First-principles data

BaAgSeF in No. 129 (+3% uniaxial strain along [100], other dimensions held) was studied in DFT-HSE06, where its lowest zone-center optical phonon frequency (negative if imaginary) equals 42.04 1/cm.
Within DFT-PBEsol, BiAsO4 in I41/a is found to have a lowest zone-center optical phonon frequency (negative if imaginary) of 79.65 1/cm, an average electronic part of the relative permittivity of 5.544, a directionally averaged long-wavelength refractive index of 2.354 and an optical anisotropy Δn (n_e − n_o) of -0.032. In the lab, it shows a refractive index of 2.2 (tetrarooseveltite, scheelite type, at 589 nm, mean index).
KAl2NbO6 in C2/m was studied in DFT-PBEsol, where its lowest zone-center optical phonon frequency (negative if imaginary) equals -91.48 1/cm, its average electronic part of the relative permittivity equals 3.796 and its directionally averaged long-wavelength refractive index equals 1.948.
Within PET-MAD-S 1.6 (machine-learned potential), ScPdZnSn in F-43m is found to have a lowest zone-center optical phonon frequency (negative if imaginary) of 95.14 1/cm.